At the rev-vdW-DF2 level, orthorhombic WVS4 [Cmm2] shows an E_f of -1.0 eV/atom.

According to AM05, cubic LiZrCu4 [F-43m] (remark: doubtful: it includes the strain energy of another functional's geometry) has an E_f of -0.1 eV/atom.

At the PBEsol level, tetragonal CrFe2Pt [I-4m2] (remark: doubtful) shows an E_f of -0.1 eV/atom.

At the PBEsol level, monoclinic Cu4MgSn [C2/m] shows an E_f of 0.0 eV/atom.

At the PET-OMat-S (machine-learned potential) level, Mg4RuZn3 [P4/mmm] shows an E_f of -0.1 eV/atom.

At the HSE06 level, Ta3RhCo4Ir4 [P2/m] (remark: doubtful: it includes the strain energy of another functional's geometry) shows an E_f of -0.4 eV/atom.

According to RPA@r2SCAN, tetragonal RhNi2Sn [P4/mmm] (remark: doubtful: it includes the strain energy of another functional's geometry) has an E_f of -0.3 eV/atom.

At the r2SCAN level, tetragonal Au5Zn4Sn [P4/mmm] shows an E_f of -0.1 eV/atom.

At the r2SCAN+rVV10 level, trigonal MoSn4S8Se2 [P3m1] shows an E_f of -0.5 eV/atom.

At the HSE06 level, monoclinic Ta2Mn4FeIr [Pm] (remark: not the ground state; doubtful: it includes the strain energy of another functional's geometry) shows an E_f of 0.3 eV/atom.

At the PBEsol level, trigonal KTlZn2P2 [P-3m1] shows an E_f of -0.2 eV/atom.

At the MACE-MPA-0 (machine-learned potential) level, monoclinic Sr2ZrIrO6 [C2/m] shows an E_f of -2.6 eV/atom.

According to rev-vdW-DF2, monoclinic Sn3SSe5 [Cm] has an E_f of -0.4 eV/atom.

According to vdW-DF2, rhombohedral Sn7SSe5Te [R3m] (remark: doubtful: it includes the strain energy of another functional's geometry) has an E_f of -0.4 eV/atom.

At the r2SCAN level, TaFeNi2 [I4/mmm] shows an E_f of -0.2 eV/atom.

According to MACE-MPA-0 (machine-learned potential), monoclinic HfZr2NiSi4 [Pm] has an E_f of -0.6 eV/atom.